Simulation summary

* rock-salt lead(II) selenide, tungsten on the lead site (WPb): DD-RSH-CAM nearest-neighbour W–Se distance, charge state +1 2.63 Å, displacement of W from the lattice site in charge state +1 0.05 Å